Crystal, Space group, Functional, Result
tetragonal barium strontium telluride (Ba2SrTe2), "P4/mbm, tetragonal", r²SCAN+rVV10, average Ba Bader charge 1.19 e; average Sr Bader charge 0.61 e; average Te Bader charge -1.50 e
AgSbBr4, C2/c, hybrid DFT (HSE06), "computed smallest direct band-gap energy E_g,dir 2.89 eV; computed band gap with SOC 2.65 eV; computed SOC-corrected minimum direct gap 2.74 eV"
Rb2CaGeI6, Fm-3m, r²SCAN+rVV10 shifted to the HSE06 gap, static index of refraction (electronic only) 2.09; electronic dielectric constant 4.36; n(589 nm) 2.22; Abbe no. 11; optical absorption edge at 1 μm⁻¹ (direct transitions only) 3.38 eV; computed absorption threshold measured from the band-gap energy 0.01 eV
Na2LiHgF6, P1, DFT (r2SCAN), μ_0M 0.089 T